Computed values

formula	system	functional	remark	result
W(110) without adsorbates	one impact of a neutral 25 eV Xe atom, incident along the normal, aimed at a point 0.1 Å from the highest W atom, on a line that passes 0.10 Å from W at the top and 1.48 Å from W 2.1 Å below the top, slab at 0 K	r2SCAN molecular dynamics	one trajectory, not a mean	maximum depth d_max of Xe below the topmost host atom (negative above it) -1.62 Å; projectile–W distance of closest approach 1.82 Å; largest recoil energy imparted to any one tungsten atom of the target 16.95 eV
Si(100)-(2×1) surface with all dimers doubly occupied by Br (one per dimer atom)	one impact of a neutral 25 eV Xe atom, incident along the normal, aimed at a point 0.1 Å from the highest Si atom, on a line that passes 0.77 Å from Br 2.1 Å above the top and 0.10 Å from Si at the top, slab at 0 K	r2SCAN molecular dynamics	one trajectory, not a mean	maximum depth d_max of Xe below the topmost host atom (negative above it) -1.52 Å; projectile–Br distance of closest approach 2.03 Å; projectile–Si distance of closest approach 2.71 Å; largest recoil energy imparted to any one silicon atom of the target 1.50 eV; largest recoil energy imparted to any one bromine atom of the target 15.56 eV
bare Pt(111)	one impact of a neutral 4 eV Xe atom, incident at 45° from the normal, on a line that passes 0.89 Å from Pt at the top and 1.11 Å from Pt at the top, slab at 0 K	PBEsol molecular dynamics	not checked against measurements; one trajectory, not a mean	maximum depth d_max of Xe below the topmost host atom (negative above it) -2.01 Å; greatest recoil energy of any of the slab's atoms 1.19 eV